{"compound": "bare Cu(111) slab", "system": "reaction C4H11O3Si* + H2 → Si(nBu)(OH)3 + H* at a full inhibitor layer of butyltrihydroxysilane (bound by Si(nBu)(OH)3 → SiC4H11O3* + ½ H2; 5.4 per nm²), 1.48 nm² cell", "method": "rev-vdW-DF2//r2SCAN+rVV10", "remark": "r2SCAN+rVV10 missed its lab check on layers' densities and losses; the reference surface relaxed to a lower form", "final-state energy with products adsorbed, relative to reactants at infinite separation [eV]": 0.45, "ΔEr for non-interacting reactants going to non-interacting products, with the surface annealed [eV]": 1.17}
{"compound": "Ge(100)-(2×1), with one H on each dimer atom", "system": "(tert-butyl)phosphine adsorbed, 1.28 nm² cell", "method": "r2SCAN+rVV10", "remark": "not checked against measurements", "adsorption energy for molecular (undissociated) adsorption, negative if favourable [eV]": -0.34}
{"compound": "NH2/H-terminated Si(100)-(2×1) (one of each per dimer, all NH2 on the same side of the dimer row)", "system": "reaction Mo(CO)6 → MoC6O6(NH2)* (in which the surface's Si-N bond parts, with what it took from the surface in brackets), 1.18 nm² cell", "method": "ωB97M-V//r2SCAN+rVV10", "remark": "not checked against measurements", "adsorbed-product state energy with respect to the isolated reactants (with annealing of the surface) [eV]": -0.02}
{"compound": "pristine (100) surface of TiN", "system": "reaction [C2H5S]* + Ru(tmm)(CO)3 → [C2H5S]Ru(tmm)(CO)2* + CO (Ru(tmm)(CO)3 = tricarbonyl(trimethylenemethane)ruthenium) at a full inhibitor layer of diethyl disulfide (bound by Et2S2 → 2 C2H5S*; 2.8 per nm²), 1.78 nm² cell", "method": "optB88-vdW//r2SCAN+rVV10", "remark": "not checked against measurements; other bonds change too", "final-state energy with products adsorbed, relative to reactants at infinite separation [eV]": 1.27, "reaction energy from the separated reactants to the separated products [eV]": 1.30}
{"compound": "model Ru native oxide: disordered RuO2 overlayer on Ru(0001), 3.8 OH per nm²", "system": "H2 adsorbed on a full inhibitor layer of acetylacetone (enol) (bound by Hacac + OH* → C5H7O2* + H2O; 2.5 per nm²), 1.57 nm² cell, gas at 10 Pa", "method": "transition-state theory on optB88-vdW//r2SCAN+rVV10", "remark": "r2SCAN+rVV10 missed its lab check on layers' densities and losses; its electronic state is in doubt; may be too slow, as its settled product isn't used; one patch of a glass that a learned potential made", "log10(θ) at adsorption-desorption equilibrium for the intact molecule, 250 °C, reactions ignored": -7.2}
{"compound": "bare W(110) slab", "system": "reaction Mo(NtBu)2(NMe2)2 → Mo(NtBu)(NMe2)2* + NtBu* (Mo(NtBu)2(NMe2)2 = bis(tert-butylimido)bis(dimethylamido)molybdenum) at a full inhibitor layer of aniline (bound by aniline → C6H6N* + ½ H2; 2.7 per nm²), less one molecule per cell,, 1.48 nm² cell", "method": "r2SCAN+rVV10", "remark": "not checked against measurements; from a constrained structure, not a true saddle", "transition-state level, with the zero of energy at the separated reactants [eV]": 1.15, "activation energy Ea referenced to the adsorbed state [eV]": 2.40, "change in transition-state energy due to the inhibitor (inhibited − uninhibited, most favorable site on each) [eV]": 6.33}
{"compound": "amorphous Al2O3 with 7.2×10¹⁴ OH/cm²", "system": "reaction O-[C4H12NSi]* + MoO2(acac)2 → O-MoO(acac)2(O[C4H12NSi])* (MoO2(acac)2 = bis(acetylacetonato)dioxomolybdenum) at a full inhibitor layer of bis(dimethylamino)dimethylsilane (bound by SiMe2(NMe2)2 + H* → SiC4H12N* + C2H7N; 1.8 per nm²), 1.11 nm² cell", "method": "HSE06-D3(BJ)//r2SCAN+rVV10", "remark": "not checked against measurements; one patch of a glass that a learned potential made; the slab has a lower form", "transition-state level, with the zero of energy at the separated reactants [eV]": 2.10, "final-state energy with products adsorbed, relative to reactants at infinite separation [eV]": -0.59}
{"compound": "bare Ru(0001) vs. amorphous SiO2 with 4.1 F per nm²", "system": "initial uptake of (1-ethyl-1,4-cyclohexadiene)(ethylbenzene)ruthenium with no inhibitor, precursor at 10 Pa", "method": "transition-state theory on optB88-vdW//r2SCAN+rVV10 (no better than guessing on published processes)", "remark": "r2SCAN+rVV10 missed its lab check on sticking probabilities; first steps on ideal surfaces, not a film's selectivity; one patch of a glass that a learned potential made; the slab has a lower form; this approach missed its lab check on selectivity; uptake on Ru(0001) may be too high; uptake on fluorinated SiO2 is rough", "log10(r(Ru(0001))/r(fluorinated SiO2)) at 150 °C": 30.2, "log10(r(Ru(0001))/r(fluorinated SiO2)) at 250 °C": 24.1, "log10(r(Ru(0001))/r(fluorinated SiO2)) at 350 °C": 20.0}